CeGePt (Pmmn, orthorhombic), neutral platinum vacancy defect (VPt), site 4e at 0.25 0.6 0.92, Pt-rich / r2SCAN / ΔEf: 2.3 eV
orthorhombic BaS3V (Cmc2_1, orthorhombic), (010) surface, terminated by S over Ba / r2SCAN / direction-averaged surface stress (tensile positive): 0.4 N/m
orthoenstatite-type GeMgO3, hydrogen interstitial defect (H(i)) / HSE06 / charge-state transition level (1−/1+) referenced to the VBM: 4.31 eV / charge-state transition level (1−/1+) under the CBM: 0.68 eV
Ti5Si (R32), dilute Zr solute / r2SCAN (remark: it replaces Ti; with a chemical potential of 0.0 eV for the replaced atom) / heat of solution with respect to the pure elemental solute: 0.14 eV
NiAs-type BaO (P63/mmc), interstitial O / DD-RSH-CAM / charge-state transition level (0/1+) referenced to the VBM: 0.58 eV / charge-state transition level (0/1+) under the CBM: 4.36 eV / charge-state transition level (2−/0) referenced to the VBM: 3.04 eV / charge-state transition level (2−/0) under the CBM: 1.90 eV
CsErS4Si (P2_12_12_1, orthorhombic), (011) surface, terminated by S (out of 3 S) over a half layer of Er, S, Si, 2 S (out of 3 S) and Cs, from the bulk band edges / r2SCAN+rVV10 (remark: 4f levels left out) / electron affinity (EA): 2.7 eV
half-Heusler RuSbTa, (111) surface, terminated by Sb over Ru, from the bulk band edges / HSE06 / electron affinity (EA): 3.8 eV
RbYO2 (R-3m), Mg on Y's site / r2SCAN with HSE06 band edges / charge-state transition level (1−/0) referenced to the VBM: 1.25 eV / charge-state transition level (1−/0) under the CBM: 3.91 eV